We ran r2SCAN on HSE06 geometries on a $\mathrm{W_{Ti}}$ center in tetragonal O$_{3}$SrTi (space group I4/mcm, #140) (charge +1, spin 1/2, about C1 symmetry, nucleus: Ti with 6 O at 1.88 to 2.02 Å, 3.92 Å from the atom with the most spin) (remark: hardly checked against measurements for such a metal; some of the distortion may be the host's own; the orbital term is left out, and may be large; in a test radical the isotropic part was over 25% off the all-electron value) and found that its axial component of the ⁴⁷Ti hyperfine tensor, (A∥ − a$_{iso}$)/2 is 1.60 MHz.